Computed values

Compound; Symmetry; System; Method; Remark; Substitutional energy [eV]
wurtzite AlN; P63mc; C substituting for N, 1 in 18; DFT (PBE); -; 4.73
rock-salt TaC; Fm-3m; B dopant on a C site (B_C), 1/16 substitution; r2SCAN meta-GGA; doubtful; 0.16
gamma-InSe; R3m; Cd substituting for In (site 1 of 2), 1 in 14; r2SCAN+rVV10; -; 0.86
rhombohedral CsGeBr3; R3m; Sb substituting for Ge, 1 in 7; r2SCAN meta-GGA; doubtful: it includes the strain energy of another functional's geometry; 1.47
monoclinic ordered AlAs0.5Sb0.5; P2; Ga dopant on an Al site (Ga_Al) (site 2 of 2), 1/12 substitution; DFT-LDA; -; 0.24
trigonal In5AlN6; P3m1; Pb dopant on an In site (Pb_In) (site 1 of 5), 1/15 substitution; PW91; doubtful: it includes the strain energy of another functional's geometry; 1.73
trigonal In3GaAl2N6; P3m1; Zn dopant on an In site (Zn_In) (site 3 of 3), 1/9 substitution; DFT (PBEsol); -; 0.55
rhombohedral KScO2; R-3m; Eu dopant on a K site (Eu_K), 1/7 substitution; DFT-LDA; -; 0.03
hcp Zn; P6_3/mmc; substitutional Cd (Cd_Zn), 1/36 substitution; DFT (PBEsol); doubtful; 0.63
rhombohedral Zn3S2Se; R3; Cu dopant on a Zn site (Cu_Zn) (site 4 of 4), 1/12 substitution; DFT (PBEsol); -; 1.62
SiP; -; Se dopant on a P site (Se_P) (site 3 of 3) in a sheet, 1/18 substitution; DFT (PBE); doubtful; 0.92
SnSi4C5; P3m1; Sb substituting for Si (site 1 of 4), 1 in 16; DFT-LDA; doubtful: it includes the strain energy of another functional's geometry; 3.68
tetragonal CrTiN2; P4/mmm; Co dopant on a Cr site (Co_Cr), 1/8 substitution; DFT (PBEsol); -; 1.36
cubic RhSi; P2_13; Ga dopant on a Si site (Ga_Si), 1/16 substitution; DFT-LDA; doubtful: it includes the strain energy of another functional's geometry; 0.30
chalcopyrite CuGaSe2; -; Zn dopant on a Ga site (Zn_Ga), 1/8 substitution; MACE-MPA-0+D3(BJ) (machine-learned potential); -; 0.17
wurtzite AlP; P63mc; Se substituting for P, 1 in 18; PET-OMat-S (machine-learned potential); -; 0.03
4H-ZnS; -; Ga dopant on a Zn site (Ga_Zn) (site 1 of 2), 1/16 substitution; PBEsol+D3; doubtful: it includes the strain energy of another functional's geometry; 1.44
α-quartz SiO2; P3121; B substituting for Si, 1 in 9; DFT (PBEsol); -; 4.16
orthorhombic ordered Sc0.5In0.5N; Pmn2_1; C dopant on a N site (C_N) (next to 1 In and 3 Sc), 1/16 substitution; r2SCAN+D3(BJ)-ATM; doubtful: it includes the strain energy of another functional's geometry; 4.20
orthorhombic InGa3Al2P6; Pmm2; Pb dopant on an Al site (Pb_Al), 1/4 substitution; r2SCAN+D3(BJ); doubtful: it includes the strain energy of another functional's geometry; 2.73
trigonal TaNb2CN2; P3m1; W dopant on a Nb site (W_Nb) (next to 6 N), 1/8 substitution; DFT-LDA; doubtful: it includes the strain energy of another functional's geometry; 1.04
triclinic Sn2Si3C2Ge3; P1; Ga dopant on a Sn site (Ga_Sn) (site 1 of 2), 1/6 substitution; DFT (PBE); -; -0.70
TaNbN2; P-6m2; S substituting for N, 1 in 24; r2SCAN meta-GGA; -; 3.52
tetragonal LaCu2Ge2; I4/mmm; Zn dopant on a Ge site (Zn_Ge), 1/10 substitution; DFT (PBE); -; 0.73